Computed values

Mn2CuGa [P4/mmm], (102) surface; r²SCAN; E_vac − EF: 4.31 eV
Zr5CSb3 [P63/mcm], (11-20) surface; r²SCAN; E_vac − EF: 4.17 eV
VMo [Pm-3m], (110) surface; GGA-PBEsol; E_vac − EF: 4.70 eV
MgFe10V6O24 [C2/m], (001) surface; r²SCAN; E_vac − EF: 4.71 eV
HfNbMn3Ge (hafnium niobium manganese germanide) [P6_3mc], (11-20) facet; r²SCAN; E_vac − EF: 4.00 eV
Ti2MoFe4Sn [P4/mmm], (103) surface; r²SCAN; E_vac − EF: 3.93 eV
Mn-Ni-Ir-Ga compound Mn4NiIr2Ga [I-4m2], (116) facet; r²SCAN; E_vac − EF: 4.55 eV
MnFe3N4 [I-42m], (102) surface; r²SCAN; E_vac − EF: 4.50 eV
ZrTiVMn3 [P-3m1], (01-12) surface; r²SCAN; E_vac − EF: 3.78 eV
V6CSb2Te2(11-20) surface [R-3m]; GGA-PBEsol; E_vac − EF: 3.82 eV
Nb3VN4 (niobium vanadium nitride) [P6_3/mmc], (10-10) facet; r²SCAN; E_vac − EF: 4.26 eV
Co-Ni compound Co4Ni [P2_1/m], (010) facet; r²SCAN; E_vac − EF: 4.92 eV
TaNbMn4Sn2 [P4/mmm], (113) surface; r²SCAN; E_vac − EF: 4.17 eV
Zr6Ta2NbC2N7(01-12) surface [R-3m]; r²SCAN; E_vac − EF: 3.19 eV
Hf2Ta2B2C3(01-13) surface [P-3m1]; r²SCAN; E_vac − EF: 3.68 eV
Ta4CrSi3 [I4/mcm], (101) surface; r²SCAN; E_vac − EF: 4.27 eV